Q: What does r2SCAN meta-GGA give for orthorhombic AlTaTi (Pnma, orthorhombic)?
A: The unscreened Drude plasma frequency ħω_p is 2.18 eV, the minimum unscreened ħω_p over polarizations is 1.87 eV, the lowest plasmon energy is 18.56 eV, the solar absorptance at zero transmittance is 43 %, the VLT (10 nm film) is 18 % and the width of the hyperbolic region is 0.00 eV.

Task: estimate the r2SCAN meta-GGA result for cubic AlIrCrTi (F-43m, cubic).
Answer: CIE 1976 lightness 77, CIE a* 2, CIELAB b* 3 and CIELAB chroma 4